Computed values

the aqueous cleavage of the Si-O bond of SiF-O at a corner of the prism Si6O9, on the edge between its two triangles, whose other corners bear H (a cluster model of SiO2) by HF with H3O⁺, 3 further explicit waters, etchant at 1 mol/L, its parts already together, associative path
functional: PBE0-D3(BJ)/SMD//B3LYP-D4
remark: this method missed its lab check
ΔG‡(25 °C, largest rise from reactants or any earlier minimum): 68.9 kJ mol⁻¹
log₁₀(k_TST/s⁻¹) per bond (25 °C, [preassociated etchant] = 1 M): 0.7

wet-chemical oxidation of the Ge-Ge bond in the germanium model cluster Ge(GeH₃)₂(OH)-GeH₃ by aqueous H₂O₂ containing NH₃, 3 further explicit waters, etchant at 1 mol/L, its parts already together, multistep oxidation
functional: r2SCAN-D4/SMD//B3LYP-D4
remark: this method missed its lab check; ωB97M-V's barriers for Ge and SiGe are far above those from measured etch rates
ΔG‡(25 °C, largest rise from reactants or any earlier minimum): 65.5 kJ mol⁻¹
log₁₀(k_TST/s⁻¹) per bond (25 °C, [preassociated etchant] = 1 M): 1.3

oxalic-acid wet-etch step cleaving the Zr-O bond of Zr(OH)₃-OZr(OH)₃, a cluster representing ZrO₂, in water, 3 further explicit waters, etchant at 1 mol/L, an alternative to the lowest path found, a path on which the metal first binds the new group
functional: ωB97M-V/SMD//B3LYP-D4
remark: this method missed its lab check; the vibrations don't confirm a saddle; the metal has fewer neighbors than in many solids, so may react far more easily than its film; the metal may hold too few waters; ωB97M-V's barriers on metals are below measured ones; forms with a further bridge, which can be much lower, were left out
ΔG‡(25 °C, largest rise from reactants or any earlier minimum): 54.0 kJ mol⁻¹

the aqueous oxidation of the In-P bond of In(OH)2(H2O)-PH2 (a cluster model of InP) by H2O2, 2 further explicit waters, etchant at 1 mol/L, multistep oxidation
functional: ωB97M-V/SMD//B3LYP-D4
remark: this method missed its lab check; B3LYP-D4 and ωB97M-V disagree, so the saddle may be misplaced; probably too high, as this functional overestimates saddles with a long O-O bond; the metal has fewer neighbors than in many solids, so may react far more easily than its film; the metal may hold too few waters; ωB97M-V's barriers on metals are below measured ones
ΔG‡(25 °C, largest rise from reactants or any earlier minimum): 123.8 kJ mol⁻¹
base-10 logarithm of the per-bond Eyring rate in s⁻¹ at 25 °C and an etchant concentration of 1 mol L⁻¹: -8.9

the aqueous cleavage of the Si-O bond of Si(OSiH3)3-OSiH3 (a cluster model of SiO2) by F⁻ with NH4⁺, 3 further explicit waters, etchant at 1 mol/L, its parts already together, associative path
functional: r2SCAN-D4/SMD//B3LYP-D4
remark: this method missed its lab check
ΔG‡(25 °C, largest rise from reactants or any earlier minimum): 75.1 kJ mol⁻¹
log₁₀(k_TST/s⁻¹) per bond (25 °C, [preassociated etchant] = 1 M): -0.4

aqueous cleavage of the Si-O bond of SiF-O at a corner of the prism Si6O9, on the edge between its two triangles, whose other corners bear H (a cluster model of SiO2) by acid hydrolysis with H3O⁺, 3 further explicit waters, etchant at 1 mol/L, associative path
functional: r2SCAN-D4/SMD//B3LYP-D4
remark: this method missed its lab check; a structure keeps a stray imaginary mode; probably too high, as the hydronium must stay beside the bond
ΔG‡(25 °C, largest rise from reactants or any earlier minimum): 102.0 kJ mol⁻¹
base-10 logarithm of the per-bond Eyring rate in s⁻¹ at 25 °C and an etchant concentration of 1 mol L⁻¹: -5.1

NH₂O⁻-mediated scission of the Si–Sb bond in SiH₂(OH)–SbH₂ in water (Si:Sb cluster model), 3 further explicit waters, etchant at 1 mol/L, associative path
functional: ωB97M-V/SMD//B3LYP-D4
remark: this method missed its lab check
ΔG‡(25 °C, largest rise from reactants or any earlier minimum): 35.4 kJ mol⁻¹
base-10 logarithm of the per-bond Eyring rate in s⁻¹ at 25 °C and an etchant concentration of 1 mol L⁻¹: 6.6

wet-etch step in which aqueous OH⁻ breaks the Si-O bond of the SiO₂ cluster model Si(OH)F₂-OSiH₃, 2 further explicit waters, etchant at 1 mol/L, associative path
functional: ωB97M-V/SMD//B3LYP-D4
remark: this method missed its lab check
ΔG‡(25 °C, largest rise from reactants or any earlier minimum): 54.3 kJ mol⁻¹
base-10 logarithm of the per-bond Eyring rate in s⁻¹ at 25 °C and an etchant concentration of 1 mol L⁻¹: 3.3

H₂SO₄-mediated Ti–O bond scission in the TiO₂ model cluster Ti(OH)₃-OTi(OH)₃ in water, 3 further explicit waters, etchant at 1 mol/L, its parts already together, a path on which the metal first binds the new group
functional: ωB97M-V/SMD//B3LYP-D4
remark: this method missed its lab check; the metal has fewer neighbors than in many solids, so may react far more easily than its film; the metal may hold too few waters; ωB97M-V's barriers on metals are below measured ones; forms with a further bridge, which can be much lower, were left out
ΔG‡(25 °C, largest rise from reactants or any earlier minimum): 38.0 kJ mol⁻¹
log₁₀(k_TST/s⁻¹) per bond (25 °C, [preassociated etchant] = 1 M): 6.1

aqueous cleavage of the Si-O bond of Si(OH)3-OC2H5 (a cluster model of deposited SiO2) by water, 3 further explicit waters, in pure water, associative path
functional: r2SCAN-D4/SMD//B3LYP-D4
remark: this method missed its lab check
ΔG‡(25 °C, largest rise from reactants or any earlier minimum): 80.3 kJ mol⁻¹
log10 of the reaction rate per bond in 1/s from the Eyring equation for pure water at 25 °C: -1.3

the aqueous cleavage of the Si-Si bond of Si(SiH3)F2-SiH3 (a cluster model of silicon) by HO2⁻ (keeping its O-O bond), 3 further explicit waters, etchant at 1 mol/L, associative path
functional: ωB97M-V/SMD//B3LYP-D4
remark: this method missed its lab check; another of the molecules may react from a side branch more easily
ΔG‡(25 °C, largest rise from reactants or any earlier minimum): 60.8 kJ mol⁻¹
base-10 logarithm of the per-bond Eyring rate in s⁻¹ at 25 °C and an etchant concentration of 1 mol L⁻¹: 2.1

aqueous-phase B–O bond breaking in the B(OH)F-OSi(OH)₃ borosilicate-glass cluster model by HF and H₃PO₄, 3 further explicit waters, etchant at 1 mol/L, its parts already together, a second alternative to the lowest path found, associative path
functional: ωB97M-V/SMD//B3LYP-D4
remark: this method missed its lab check
ΔG‡(25 °C, largest rise from reactants or any earlier minimum): 49.4 kJ mol⁻¹

aqueous cleavage of the Si-C bond of SiF3-CH2SiH3 (a cluster model of SiC or SiCO) by water (helped by ethylenediamine), 3 further explicit waters, etchant at 1 mol/L, an alternative to the lowest path found, associative path
functional: PBE0-D3(BJ)/SMD//B3LYP-D4
remark: this method missed its lab check
ΔG‡(25 °C, largest rise from reactants or any earlier minimum): 133.1 kJ mol⁻¹

In-O bond-breaking reaction in aqueous etching of In silicate by the F⁻ ion (cluster model In(OH)₂(H₂O)-OSi(OH)₃), 3 further explicit waters, etchant at 1 mol/L, a path on which the metal first binds the new group
functional: ωB97M-V/SMD//B3LYP-D4
remark: this method missed its lab check; the metal has fewer neighbors than in many solids, so may react far more easily than its film; the metal may hold too few waters; ωB97M-V's barriers on metals are below measured ones; forms with a further bridge, which can be much lower, were left out
ΔG‡(25 °C, largest rise from reactants or any earlier minimum): 29.5 kJ mol⁻¹
base-10 logarithm of the per-bond Eyring rate in s⁻¹ at 25 °C and an etchant concentration of 1 mol L⁻¹: 7.6

rupture of the Si–N linkage upon HF₂⁻ attack on SiF₃–N(SiH₃)₂ (a molecular model of silicon nitride) in aqueous media, 1 further explicit water, etchant at 1 mol/L, associative path
functional: ωB97M-V/SMD//B3LYP-D4
remark: this method missed its lab check; with so few waters the barrier may be far off; ωB97M-V's Si-N barriers are far below those from measured etch rates
ΔG‡(25 °C, largest rise from reactants or any earlier minimum): 45.9 kJ mol⁻¹
base-10 logarithm of the per-bond Eyring rate in s⁻¹ at 25 °C and an etchant concentration of 1 mol L⁻¹: 4.7

HF-mediated In–P bond scission in the InP model cluster In(OH)₂(H₂O)-PH₂ in water, 1 further explicit water, etchant at 1 mol/L, an alternative to the lowest path found, a path on which the metal first binds the new group
functional: ωB97M-V/SMD//B3LYP-D4
remark: this method missed its lab check; the metal has fewer neighbors than in many solids, so may react far more easily than its film; the metal may hold too few waters; ωB97M-V's barriers on metals are below measured ones
ΔG‡(25 °C, largest rise from reactants or any earlier minimum): 96.9 kJ mol⁻¹

reaction of the SiGe model cluster Ge(SiH₃)₃-SiH₃ with OH⁻ and N(CH₃)₄⁺ in water that breaks the Ge–Si bond, 3 further explicit waters, etchant at 1 mol/L, its parts already together, direct path with no adduct
functional: ωB97M-V/C-PCM//B3LYP-D4
remark: this method missed its lab check; ωB97M-V's barriers for Ge and SiGe are far above those from measured etch rates
ΔG‡(25 °C, largest rise from reactants or any earlier minimum): 125.3 kJ mol⁻¹
log₁₀(k_TST/s⁻¹) per bond (25 °C, [preassociated etchant] = 1 M): -9.2

wet-chemical oxidation of the Ge-Ge bond in the germanium model cluster GeH(OH)₂-GeH₃ by aqueous H₂O₂ containing HF, 3 further explicit waters, etchant at 1 mol/L, its parts already together, an alternative to the lowest path found, multistep oxidation
functional: PBE0-D3(BJ)/SMD//B3LYP-D4
remark: this method missed its lab check; ωB97M-V's barriers for Ge and SiGe are far above those from measured etch rates
ΔG‡(25 °C, largest rise from reactants or any earlier minimum): 110.9 kJ mol⁻¹

Si(OH)₃-SiH₂F + CH3CO3H reaction (aqueous Si-Si oxidation, cluster model of Si), 3 further explicit waters, etchant at 1 mol/L, multistep oxidation
functional: ωB97M-V/SMD//B3LYP-D4
remark: this method missed its lab check; a lower path may exist
ΔG‡(25 °C, largest rise from reactants or any earlier minimum): 58.8 kJ mol⁻¹
base-10 logarithm of the per-bond Eyring rate in s⁻¹ at 25 °C and an etchant concentration of 1 mol L⁻¹: 2.5
log_10 of the per-bond second-order Eyring rate constant (M⁻¹ s⁻¹) at 25 °C in the dilute limit: 2.5

the aqueous oxidation of the Si-Si bond of SiHF2-SiH3 (a cluster model of silicon) by H2O2 with F⁻, 3 further explicit waters, etchant at 1 mol/L, its parts already together, multistep oxidation
functional: DLPNO-CCSD(T)/CBS//B3LYP-D4 plus ωB97M-V/SMD solvation
remark: this method missed its lab check
Gibbs energy of activation at 25 °C taken as the largest increase from the reactants or any preceding minimum on or off the reaction path: 64.5 kJ mol⁻¹
log₁₀(k_TST/s⁻¹) per bond (25 °C, [preassociated etchant] = 1 M): 1.5

aqueous F⁻ attack on the Si-H bond of Si(SiH₃)F₂-H, a cluster model of silicon, in the presence of NH₄⁺, 3 further explicit waters, etchant at 1 mol/L, its parts already together, an alternative to the lowest path found, associative path
functional: r2SCAN-D4/SMD//B3LYP-D4
remark: this method missed its lab check; rough, as a constrained structure stands in for a saddle
ΔG‡(25 °C, largest rise from reactants or any earlier minimum): 71.3 kJ mol⁻¹

Si-N bond breaking by aqueous NH₄⁺/HF₂⁻ etchant in the Si nitride model cluster Si(NH₂)(OH)₂-N(SiH₃)₂, 3 further explicit waters, etchant at 1 mol/L, its parts already together, associative path
functional: r2SCAN-D4/SMD//B3LYP-D4
remark: this method missed its lab check; probably overstates the barrier, as another protonated group would leave first; ωB97M-V's Si-N barriers are far below those from measured etch rates
ΔG‡(25 °C, largest rise from reactants or any earlier minimum): 33.7 kJ mol⁻¹
log₁₀(k_TST/s⁻¹) per bond (25 °C, [preassociated etchant] = 1 M): 6.9

the aqueous cleavage of the Si-O bond of SiF3-OSiH3 (a cluster model of SiO2) by water, 1 further explicit water, in pure water, associative path
functional: DLPNO-CCSD(T)/CBS//B3LYP-D4 plus ωB97M-V/SMD solvation
remark: this method missed its lab check
ΔG‡(25 °C, largest rise from reactants or any earlier minimum): 66.1 kJ mol⁻¹
log10 of the reaction rate per bond in 1/s from the Eyring equation for pure water at 25 °C: 1.2

aqueous cleavage of the Si-C bond of SiF3-CH=CH2 (a cluster model of a low-k film, as made or after a plasma) by acid hydrolysis with H3O⁺, 3 further explicit waters, etchant at 1 mol/L, associative path
functional: DLPNO-CCSD(T)/CBS//B3LYP-D4 plus ωB97M-V/SMD solvation
remark: this method missed its lab check; probably too high, as the hydronium must stay beside the bond
ΔG‡(25 °C, largest rise from reactants or any earlier minimum): 165.0 kJ mol⁻¹
base-10 logarithm of the per-bond Eyring rate in s⁻¹ at 25 °C and an etchant concentration of 1 mol L⁻¹: -16.1

the aqueous cleavage of the Ga-O bond of Ga(OH)2(H2O)-OSi(OH)3 (a cluster model of a silicate of Ga) by HF, 3 further explicit waters, etchant at 1 mol/L, a path on which the metal first binds the new group
functional: ωB97M-V/SMD//B3LYP-D4
remark: this method missed its lab check; the metal has fewer neighbors than in many solids, so may react far more easily than its film; the metal may hold too few waters; ωB97M-V's barriers on metals are below measured ones; forms with a further bridge, which can be much lower, were left out
ΔG‡(25 °C, largest rise from reactants or any earlier minimum): 29.9 kJ mol⁻¹
base-10 logarithm of the per-bond Eyring rate in s⁻¹ at 25 °C and an etchant concentration of 1 mol L⁻¹: 7.6

aqueous cleavage of the Si-C bond of Si(OH)2-CH2 in the ring Si(OH)2CH2(SiH2CH2) (a cluster model of SiC or SiCO) by acid hydrolysis with H3O⁺, 3 further explicit waters, etchant at 1 mol/L, an alternative to the lowest path found, dissociative path
functional: ωB97M-V/SMD//B3LYP-D4
remark: this method missed its lab check; rough, as a constrained structure stands in for a saddle; probably too high, as the hydronium must stay beside the bond
ΔG‡(25 °C, largest rise from reactants or any earlier minimum): 115.7 kJ mol⁻¹

the aqueous cleavage of the Si-N bond of Si(OH)3-N(CH3)SiH3 (a cluster model of SiCN) by water, 3 further explicit waters, in pure water, associative path
functional: ωB97M-V/C-PCM//B3LYP-D4
remark: this method missed its lab check; ωB97M-V's Si-N barriers are far below those from measured etch rates
ΔG‡(25 °C, largest rise from reactants or any earlier minimum): 90.4 kJ mol⁻¹
log10 of the reaction rate per bond in 1/s from the Eyring equation for pure water at 25 °C: -3.0

aqueous oxidation of the Si-H bond of SiF3-H by peracetic acid with HF, 3 further explicit waters, etchant at 1 mol/L, its parts already together, an alternative to the lowest path found, multistep oxidation
functional: r2SCAN-D4/SMD//B3LYP-D4
remark: this method missed its lab check
ΔG‡(25 °C, largest rise from reactants or any earlier minimum): 26.5 kJ mol⁻¹

OH⁻-induced Si–N bond scission at the SiF₂-NH unit of the silicon nitride model ring SiF₂NH(SiH₂NH) in water, 3 further explicit waters, etchant at 1 mol/L, associative path
functional: LC-ωPBE-D3(BJ)/SMD//B3LYP-D4
remark: this method missed its lab check; ωB97M-V's Si-N barriers are far below those from measured etch rates
ΔG‡(25 °C, largest rise from reactants or any earlier minimum): 42.8 kJ mol⁻¹
base-10 logarithm of the per-bond Eyring rate in s⁻¹ at 25 °C and an etchant concentration of 1 mol L⁻¹: 5.3

Si-H oxidation in Si(OSiH₃)₂(SiH₃)-H by H₂O₂ with HF in water (Si native oxide cluster model), 3 further explicit waters, etchant at 1 mol/L, its parts already together, multistep oxidation
functional: PBE0-D3(BJ)/SMD//B3LYP-D4
remark: this method missed its lab check
ΔG‡(25 °C, largest rise from reactants or any earlier minimum): 111.7 kJ mol⁻¹
log₁₀(k_TST/s⁻¹) per bond (25 °C, [preassociated etchant] = 1 M): -6.8

the aqueous oxidation of the Si-Sb bond of SiH2(OH)-SbH2 (a cluster model of antimony-doped silicon) by ClO⁻, 3 further explicit waters, etchant at 1 mol/L, a second alternative to the lowest path found, multistep oxidation
functional: ωB97M-V/SMD//B3LYP-D4
remark: this method missed its lab check; only the oxidant's O transfer was searched, and its Cl transfer may be much faster
ΔG‡(25 °C, largest rise from reactants or any earlier minimum): 37.1 kJ mol⁻¹

the aqueous cleavage of the Ge-Ge bond of GeH2(GeH3)-GeH3 (a cluster model of germanium) by OH⁻, no further explicit waters, etchant at 1 mol/L, an alternative to the lowest path found, direct path with no adduct
functional: r2SCAN-D4/SMD//B3LYP-D4
remark: this method missed its lab check; with so few waters the barrier may be far off; ωB97M-V's barriers for Ge and SiGe are far above those from measured etch rates
ΔG‡(25 °C, largest rise from reactants or any earlier minimum): 61.0 kJ mol⁻¹